Simulation summary

Crystal & Symmetry & System & Theory & Mean atomic volume [A^3/atom] \\
\hline
GeSi$_6$C & R3m, #160 & P = 5 GPa & DFT (PBEsol) & 17.2 \\
Sr$_2$NiCuP$_2$ & P$\bar{6}$m2, #187 & - & r2SCAN meta-GGA & 20.3 \\
In3AlAs4 & P3m1 & +1.5% biaxial strain in the (0001) plane & DFT-LDA & 26.7 \\
Al$_2$BP$_2$As & P3m1, #156 & biaxially strained by -1% in the (10$\bar{1}$0) plane & PET-MAD-S 1.6+D3(BJ) (machine-learned potential) & 17.8 \\
ordered CaS$_{0.5}$Te$_{0.5}$ & R$\bar{3}$m, #166 & - & PET-OMAD-S (machine-learned potential) & 26.4 \\
Ta5Rh & C2/m & - & MS1 & 16.9 \\
Nb$_3$Ni$_2$ & I4/mmm, #139 & - & r2SCAN meta-GGA & 14.9 \\
AgSn$_4$ & Ccce, #68 & - & BEEF-vdW & 27.5 \\
MgAl$_2$Se$_4$ & I$\bar{4}$2m, #121 & biaxially strained by -1.5% in the (001) plane & PET-OMAD-S (machine-learned potential) & 24.2 \\
NbSnS$_2$Se$_2$ & P$\bar{3}$m1, #164 & - & DFT-LDA & 21.0 \\
SiSTe & R$\bar{3}$m, #166 & biaxially strained by +1.5% in the (0001) plane & r2SCAN+D3(BJ) & 23.1 \\
CsCaSb & P4/nmm, #129 & - & optB88-vdW & 42.6 \\